Calculated properties

Compound; Symmetry; Method; Remark; Result
hexagonal TiCrRh2B2; P-62m, no. 189; r2SCAN; the magnetic order is undecided; net magnetic moment 0.12 μB/atom
Ra4MnTiO8; Cmmm; r2SCAN+U; -; "shear modulus 47 GPa; Young's modulus 120 GPa"
cubic Sr4MnTi3O12; Im-3m, no. 229; HSE06; -; "free path beyond which half of the heat is carried at 300 K by the Boltzmann equation in HSE06 3.5 nm; share of the heat-carrying phonons' scattering that is by four-phonon collisions at 300 K by the Boltzmann equation in HSE06 16.5 %; share of the lattice thermal conductivity in HSE06 at 300 K that is left in grains of 50 nm 87.9 %"
orthorhombic VMnP; Pnma, no. 62; r2SCAN; -; "largest atomic moment 2.21 μB; magnetisation 0.00 T; size of the spin polarisation at Fermi level 0.00 %; lead of parallel spins over the best other order -71 meV per magnetic atom"